First-principles data

Q: What does PBE give for Pt2Si3 (P63/mmc) (-1.6% biaxial strain in the (0001) plane)?
A: The DOS within ~0.2 eV of EF is 0.305 states/eV per atom, the ΔE vs. the undeformed cell is 8.521 meV per atom and the average in-plane normal stress (+ tensile, − compressive) is -5.323 GPa.

Task: estimate the PBEsol result for AlSi3 (I4/mmm, No. 139) (pressure: 8 GPa).
Answer: DOS within ~0.2 eV of EF 0.404 states/eV per atom and mean Fermi speed 13.59 10⁵ m/s

Q: What does WC give for PbSTeZn (P4/mmm, No. 123) (pressure: 0.5 GPa)?
A: The DOS within ~0.2 eV of EF is 0.365 states/eV per atom and the mean Fermi speed is 5.389 10⁵ m/s.

Task: estimate the PBE result for Re3S3Sb2 (P-62m, No. 189).
Answer: DOS within ~0.2 eV of EF 0.589 states/eV per atom

Task: estimate the PBEsol result for Cr2HfTiN4 (P2/m) (remark: doubtful).
Answer: DOS within ~0.2 eV of EF 0.254 states/eV per atom, spin polarisation in the vicinity of the Fermi level -63.08 % and largest local magnetic moment (spin contribution) 2.522 μB

Task: estimate the PBEsol result for BaP2Sn2 (I4/mmm, No. 139) (lattice fixed to that of BaZn2P2).
Answer: DOS within ~0.2 eV of EF 0.354 states/eV per atom

Task: estimate the revTPSS result for CSiV2 (R-3m, No. 166) (lattice fixed to that of Ta2CSi).
Answer: DOS within ~0.2 eV of EF 1.098 states/eV per atom and mean Fermi speed 2.765 10⁵ m/s

Task: estimate the PBE+D3(BJ) result for MoReS3Te (P3m1, No. 156).
Answer: DOS within ~0.2 eV of EF 0.484 states/eV per atom, spin polarisation in the vicinity of the Fermi level 5.71 % and largest local magnetic moment (spin contribution) 0.225 μB

Task: estimate the r2SCAN result for NbRu2Al (Fm-3m) (at 4.5 GPa).
Answer: DOS within ~0.2 eV of EF 0.044 states/eV per atom

Q: What does PBEsol give for C3Ge2Si5 (I-4m2, No. 119)?
A: The DOS within ~0.2 eV of EF is 0.219 states/eV per atom.

Task: estimate the r2SCAN+D3(BJ)-ATM result for BaCaNb2O6 (P4/mmm, No. 123).
Answer: DOS within ~0.2 eV of EF 0.240 states/eV per atom

Task: estimate the PBEsol result for GeInPd2 (C222, No. 21).
Answer: DOS within ~0.2 eV of EF 0.483 states/eV per atom and mean Fermi speed 5.814 10⁵ m/s

Task: estimate the PBEsol result for AgMg2Sn2 (I41/amd, No. 141) (under biaxial strain of +2.25% in the (100) plane).
Answer: DOS within ~0.2 eV of EF 0.433 states/eV per atom and average in-plane normal stress (+ tensile, − compressive) 1.490 GPa

Task: estimate the RPBE result for Ge2NiPd2Ru (P-6m2, No. 187).
Answer: DOS within ~0.2 eV of EF 0.553 states/eV per atom

Task: estimate the r2SCAN result for Al3NNi (Pm-3m, No. 221) (lattice fixed to that of Fe3NiN).
Answer: DOS within ~0.2 eV of EF 0.221 states/eV per atom and largest local magnetic moment (spin contribution) 0.000 μB

Task: estimate the BLYP result for ordered Zr0.2Ti0.8N (R-3m, No. 166) (under biaxial strain of +1.6% in the (10-10) plane).
Answer: DOS within ~0.2 eV of EF 0.446 states/eV per atom

Q: What does LDA give for rock-salt titanium monocarbide (Fm-3m, No. 225)?
A: The DOS within ~0.2 eV of EF is 0.155 states/eV per atom and the mean Fermi speed is 5.508 10⁵ m/s.

Task: estimate the RPBE result for Nb2P3Ta (I4/mmm, No. 139).
Answer: DOS within ~0.2 eV of EF 0.767 states/eV per atom

Task: estimate the LDA result for HfNTi (Cmmm, No. 65) ([010] axis strained by -3%, remaining dimensions unchanged).
Answer: DOS within ~0.2 eV of EF 0.456 states/eV per atom

Task: estimate the optB86b-vdW result for HfSSnTe3 (Pm, No. 6) (sheared by +1.5% between the [010] and [100] axes) (remark: doubtful).
Answer: DOS within ~0.2 eV of EF 0.224 states/eV per atom

Task: estimate the LDA result for Ge4NbTi (F222, No. 22) (pressure: 5 GPa).
Answer: DOS within ~0.2 eV of EF 0.324 states/eV per atom

Q: What does LDA give for Mo2N4NbTi (Cm, No. 8) (pressure: 4.5 GPa)?
A: The DOS within ~0.2 eV of EF is 0.441 states/eV per atom.

Task: estimate the r2SCAN result for Sc3BPb (Pm-3m) (+3% shear strain between [110] and [001]).
Answer: DOS within ~0.2 eV of EF 0.216 states/eV per atom, ΔE vs. the undeformed cell 3.741 meV per atom and shearing stress 1.956 GPa

Task: estimate the PBEsol result for Ag3Hg2Zr3 (Pmm2, No. 25) (pressure: 2 GPa).
Answer: DOS within ~0.2 eV of EF 0.615 states/eV per atom

Task: estimate the r2SCAN result for AgCoPtRu (Pmmm, No. 47).
Answer: DOS within ~0.2 eV of EF 0.732 states/eV per atom, mean Fermi speed 3.965 10⁵ m/s, spin polarisation in the vicinity of the Fermi level -56.72 % and largest local magnetic moment (spin contribution) 2.236 μB

Task: estimate the PBE result for a sheet of WZrSe4.
Answer: DOS within ~0.2 eV of EF 0.496 states/eV per atom

Task: estimate the LDA (VWN) result for ordered Ta0.5Nb0.5N (P-6m2, No. 187) (under biaxial strain of -1.5% in the (0001) plane).
Answer: DOS within ~0.2 eV of EF 0.180 states/eV per atom and mean Fermi speed 4.346 10⁵ m/s

Task: estimate the PBE result for hcp ruthenium metal (pressure: 16 GPa).
Answer: DOS within ~0.2 eV of EF 0.788 states/eV per atom

Q: What does rSCAN give for ordered Sn0.6Ge0.3Si0.1 (R3m, No. 160) (under biaxial strain of +0.8% in the (0001) plane)?
A: The DOS within ~0.2 eV of EF is 0.116 states/eV per atom.

Q: What does PBE give for AuPdSn8 (C222, No. 21) (under biaxial strain of -2% in the (001) plane)?
A: The DOS within ~0.2 eV of EF is 0.383 states/eV per atom and the average in-plane normal stress (+ tensile, − compressive) is -2.326 GPa.

Q: What does WC give for TiBiAl2O6 (R3) (on the lattice of TiBiFe2O6)?
A: The DOS within ~0.2 eV of EF is 0.541 states/eV per atom, the spin polarisation in the vicinity of the Fermi level is 99.93 % and the largest local magnetic moment (spin contribution) is 0.652 μB.

Q: What does rSCAN give for Pt5Sr (P6/mmm, No. 191)?
A: The DOS within ~0.2 eV of EF is 0.532 states/eV per atom.